Q: What does LDA+SOC give for La3YN [Pm-3m] (remark: doubtful: it includes the strain energy of another functional's geometry)?
A: The formation energy is -0.61 eV/atom.

Task: estimate the PBE result for iron pyrite (FeS2).
Answer: formation energy -0.52 eV/atom
In the lab, it shows a formation enthalpy of -178.2 kJ/mol (pyrite, 298.15 K).